First-principles data

Formula  Case  Theory  Remark  Energy of the initial state relative to the neutral passivated site alone and H2O in the gas [eV]  Energy of the transition state relative to the neutral passivated site alone and H2O in the gas [eV]  Energy of the final state relative to the neutral passivated site alone and H2O in the gas [eV]
SiO2 on pseudomorphic Si0.75Ge0.25(001) with the in-plane lattice constant of Si  Si dangling bond (backed by two Si and one Ge, a centre of the Pb family) near the interface, 0.9 Å into the Si0.75Ge0.25 from interface 1, total charge 0, reaction: Si-Cl + H2O → Si-OH + HCl  r²SCAN  one path at one site in one model; not checked against measurements  0.08  0.76  0.56
Si dangling bond with mixed back-bonding (two C, one N) near nitrided-SiO2-covered 4H-SiC(11-20)  0.6 Å into the 4H-SiC from interface 1, total charge 0, reaction: Si-H + H2O → Si-OH + H2  r2SCAN+rVV10  one path at one site in one model; not checked against measurements  0.11  1.16  -0.33